{"compound": "reaction HCl* → Cl* + H* on Si-terminated MnP-type RhSi(011) (axes b < a < c) precovered with 8.8 Cl per nm²", "system": "A = 1.58 nm²", "method": "rev-vdW-DF2", "remark": "the saddle has no imaginary mode on a rigid slab", "breaking Cl-H bond distance at the TS [Å]": 2.77, "net charge on the adsorbate at the saddle point (Bader partitioning) [e]": -0.46, "E_ZPE(TS) − E_ZPE(IS) [eV]": -0.02}